Calculated properties

Compound, Space group, Functional, Calculated bandgap energy [eV]
NH4VP2O7, P21/c, hybrid DFT (HSE06), 3.19
C10H11Cl2N3Pd, P-1, hybrid DFT (HSE06), 4.15
Na2BaThTe4, P2/m, hybrid DFT (HSE06), 1.85
Cr2AgS4, P2/m, hybrid DFT (HSE06), 0.00
BaK6Cl8, Fm-3m, hybrid DFT (HSE06), 6.64
WZrBaN4, P21/m, hybrid DFT (HSE06), 2.84
Rh3Li2B2, Pbam, DFT (r2SCAN), 0.00
LaPaN2Se, I4mm, DFT (r2SCAN), 1.78
NiPd5Te, P4/mmm, hybrid DFT (HSE06), 0.00
Pt2Ni, Immm, hybrid DFT (HSE06), 0.00
C14H12O3, P-1, hybrid DFT (HSE06), 4.04
SnPdBa2, R3m, hybrid DFT (HSE06), 0.00
Sn2Ni3Mn3, R3m, DFT (r2SCAN), 0.00
C16H22N8O, C2, hybrid DFT (HSE06), 4.08
EuGd2Te4, P2/m, hybrid DFT (HSE06), 0.58
FeTlF6, P-31c, hybrid DFT (HSE06), 4.50